First-principles data

## reaction W((CH3)3CN)(N(CH3)2)* → W((CH3)3CN)* + N(CH3)2* on Si-terminated tetragonal WSi2(112)
rev-vdW-DF2 results
W-N distance in the transition state (breaking bond): 3.10 Å
magnitude of the transition state's imaginary frequency (rigid slab): 20 cm-1
net Bader charge on the adsorbate in the transition state: -0.41 e
zero-point correction to the forward barrier: -0.04 eV

## isolated neutral Fe–Xe atom pair, lowest electronic state found, classical scattering, repulsive part of the potential, vs. center-of-mass energy
scalar-relativistic LDA results
remark: not checked against measurements
momentum-transfer cross section (at 100 eV): 4.42 Å²
momentum-transfer cross section (at 300 eV): 2.78 Å²
momentum-transfer cross section (at 1000 eV): 1.51 Å²
momentum-transfer cross section (at 3000 eV): 0.796 Å²

## acac(ads) + HCOOH(ads) → Hacac(ads) + HCOO(ads) on Mo(110), Hacac: acetylacetone (enol), acac: acetylacetonate
harmonic transition-state theory on optB88-vdW//rev-vdW-DF2 results
remark: the same calculation in rev-vdW-DF2 missed its lab check on barriers
log10 of the forward rate constant in s⁻¹ (200 °C, per site at unit coverages): 8.1
log10 of the forward rate constant in s⁻¹ (300 °C, per site at unit coverages): 8.9
log10 of the forward rate constant in s⁻¹ (400 °C, per site at unit coverages): 9.4
log10 of the backward rate constant in s⁻¹ (300 °C, per site at unit coverages): 11.5

## gas-phase reaction CH3CH2CH2CH3 → CH3CHCHCH3 + H2
ωB97M-V//PBE0-D3(BJ) results
remark: not checked against measurements
reaction enthalpy at 298 K: 119.8 kJ/mol

## Mg substituting for Sc at the Σ5 (210)[001] symmetric tilt grain boundary in L12 Al3Sc, with 0.89 solute atoms per square nanometre
r²SCAN + Landauer transport results
remark: this method missed its lab check on pure metals' clean boundaries; may not be converged
specific resistance added to the clean boundary's: 0.24 fΩ m²
specific resistance: 1.78 fΩ m²
mean electron reflection probability: 50.6 %
Landauer conductance per area: 0.2846 ×10¹⁵ S/m²

## ordered Hf0.5Zr0.5O2 [Pc], O vacancy adjacent to F incorporated on the O sublattice, polar orthorhombic phase, Hf and Zr in alternate (001) planes, charge 0, spin 1/2, on the O site with 2 Hf and 1 Zr at a mean 2.11 Å and the O site with 2 Hf and 2 Zr at a mean 2.19 Å, about C1 symmetry, nucleus: O with 2 Hf at 2.03 to 2.13 Å and 1 Zr at 2.17 Å, 5.0 Å from the atom with the most spin
hybrid DFT (HSE06) results
isotropic ¹⁷O hyperfine coupling a: -4.61 MHz
axial ¹⁷O hyperfine coupling b (A∥ = a + 2b): -0.91 MHz
quadrupole coupling eQVzz/h of ¹⁷O: 1.60 MHz
field-gradient asymmetry η: 0.48
net spin on the atom (in its Voronoi cell): 0.007 electrons
net s spin on the atom (in its PAW sphere): 0.001 electrons

## conversion of SiH2(CH3)(SiH2OH) and H2O to SiH3(CH3) and SiH2(OH)2 in an aqueous medium, purely implicit solvation in pure water, undissociated molecules at 1 M
PBE0-D3(BJ)/SMD//B3LYP-D4 results
remark: checked against only a few measurements
Gibbs energy of reaction at 25 °C: -101.0 kJ/mol

## a-InGaZnO4 (low density, 5.53 g/cc), O atom (bonded to 1 In, 2 Ga and 1 Zn; 3.50 Å from the defect) at interstitial H (charge -1; as H on metal; nearest metals In at 1.9 Å, In at 2.0 Å, Zn at 2.2 Å, Ga at 3.2 Å and Zn at 3.3 Å)
DFT (r2SCAN) results
remark: such values missed their lab check; a learned potential made the glass; usually not the lowest form at this charge
quadrupole coupling C_Q of ¹⁷O: 2.45 MHz
field-gradient asymmetry η: 0.82

## cubic BN, Ni incorporated on the B sublattice, lowest formation energy configuration for each q
hybrid DFT (HSE06) results
remark: not checked against measurements
relaxation volume (charge +1, Fermi level at the valence band top): 8.0 Å³
relaxation volume (charge +1, Fermi level at the conduction band bottom): 8.5 Å³
slope of the formation energy with tensile biaxial strain in the (001) plane (charge +1, Fermi level at the valence band top): -315 meV/%
slope of the formation energy with tensile strain under uniaxial stress along [110] (charge +1, Fermi level at the valence band top, minimum over orientations): -189 meV/%
slope of the formation energy with tensile strain under uniaxial stress along [110] (charge +1, Fermi level at the valence band top, maximum over orientations): -129 meV/%

## isolated Ru adatom on Cu(111) under 1.5% biaxial tensile strain
RPBE results
remark: not checked against measurements
hopping diffusion barrier in the easiest direction: 0.016 eV

## the reaction Mo(CO)6(g) + 2/3 Si3H8(g) → MoSi2(s) + 6 CO(g) + 8/3 H2(g)
ωB97M(2) with measured sublimation enthalpies and rev-vdW-DF2's formation energy of the solid results
remark: the same calculation in ωB97M-V missed its lab check
reaction enthalpy at 298 K: 1.03 eV

## gaseous HOCH2CH2OH, name: ethylene glycol
ωB97M-V//ωB97X-D3(BJ) results
O 2p share of the orbital emptied by vertical ionization: 70 %
C 2p share of the orbital emptied by vertical ionization: 15 %
H 1s share of the orbital emptied by vertical ionization: 12 %
root-mean-square radius of the orbital emptied by vertical ionization: 1.4 Å

## amorphous In-Ga-O with In:Ga = 1:5, In atom (bonded to 5 O; 3.48 Å from the defect) at an O vacancy (charge 0; the missing O was bonded to 1 In and 3 Ga; nearest metals Ga at 1.3 Å, In at 2.2 Å, Ga at 2.4 Å, Ga at 3.0 Å and In at 3.5 Å)
LAK on r²SCAN geometries results
remark: such values missed their lab check, which had only other elements; a learned potential made the glass
quadrupole coupling C_Q of ¹¹⁵In: -188 MHz

## NiSb3 [Im-3], at the r2SCAN equilibrium geometry
PBEsol + Boltzmann transport with a constant relaxation time results
remark: the same calculation in r2SCAN missed its lab check on Hall coefficients for a constant mean free path
ordinary weak-field Hall coefficient at 295 K (negative if electron-like): -3.04 ×10⁻¹⁰ m³/C

## α-Al2O3, Ge incorporated on the Al sublattice adjacent to F incorporated on the O sublattice, charge state 0
DFT (r2SCAN) results
remark: such values missed their lab check
initial-state O 1s binding-energy shift from the perfect crystal (one atom 3.0 Å from the defect's centre): 0.13 eV
initial-state O 1s binding-energy shift from the perfect crystal (one atom 3.1 Å from the defect's centre): 0.24 eV
initial-state O 1s binding-energy shift from the perfect crystal (one atom 3.2 Å from the defect's centre): -0.14 eV
initial-state O 1s binding-energy shift from the perfect crystal (one atom 3.3 Å from the defect's centre): 0.02 eV
initial-state O 1s binding-energy shift from the perfect crystal (one atom 3.4 Å from the defect's centre): 0.03 eV
initial-state O 1s binding-energy shift from the perfect crystal (one atom 4.2 Å from the defect's centre): 0.25 eV

## surface reaction C5H4(C2H5)* → cyclo[C(CHCH3)CHCHCHCH]* + H* on the (211) facet of Rh
harmonic transition-state theory on r²SCAN+rVV10//rev-vdW-DF2 results
remark: the same calculation in rev-vdW-DF2 missed its lab check on barriers; the slab's lower magnetic state isn't used
log10 of the forward rate constant in s⁻¹ (200 °C): 10.5
log10 of the forward rate constant in s⁻¹ (300 °C): 10.9
log10 of the forward rate constant in s⁻¹ (400 °C): 11.2
log10 of the backward rate constant in s⁻¹ (300 °C, per site at unit coverages): 5.7